DFT results

When In(101) on SrO-ended SrTiO3(001) (cubic perovskite structure) is calculated with r2SCAN+rVV10, the interfacial separation is 2.73 Å.